Computed values

Compound	Space group	Case	measured	Functional	Calculated band gap [eV]
Al5P2Sb3	R3m	-	-	HSE	1.0
c-boron monoarsenide	-	+2% uniaxial strain along [001]	unstrained BAs (zincblende, F-43m): band gap = 1.82 eV	GW (G0W0 from PBEsol)	1.6
ScRhTe	F-43m	+2.25% biaxial strain in the (001) plane	-	HSE	0.8
NaRb2TlCl6	R-3	-	-	HISS	4.1